Simulation summary

## GaAl₅As₆ in P3m1, #156
DFT-LDA results
volume: 22.3 Å³/atom

## Hg₄Zn₄S₅Se₃ in Cm, #8, uniaxial strain ε = +3% along [100]
Stillinger-Weber (force field) results
volume: 23.8 Å³/atom